DFT results

- tetragonal SrSc2TiO6 (P4/mmm): r2SCAN meta-GGA mass per unit volume 4.266 g cm⁻³, avg. NN distance rNN 2.125 Å, lattice parameter a 3.933 Å, unit-cell parameter c 8.086 Å, average Sc-site bond length (6 nearest neighbors) 2.007 Å
- hexagonal TiSSe (P63mc): PBE+D3(BJ) mass per unit volume 4.473 g cm⁻³, avg. NN distance rNN 2.467 Å